| crystal | symmetry | case | theory | electron band mass [m_0] |
|---|---|---|---|---|
| potassium copper niobium sulfide (KCu2NbS4) | Ama2 | carriers: both | HSE06 with spin-orbit coupling where it matters, over all directions | 2.32 |
| zirconium selenide (ZrSe3) | P2_1/m | carriers: electrons | HSE06 with spin-orbit coupling where it matters, over all directions | 0.33 |